Simulation summary

formula	space group	functional	electron density-of-states effective mass [m_0]	electron effective density of states (Nc) at 300 K [cm⁻³]	energy separation to the next conduction band [eV]	hole effective mass [m_0]	m*$_{DOS}$,h [m_0]	N$_{V}$ (300 K) [cm⁻³]
Rb3 Se3 Ta1 Te1	#160	r2SCAN+rVV10	2.1	7.7e+19	0.00	2.2	2.9	1.2e+20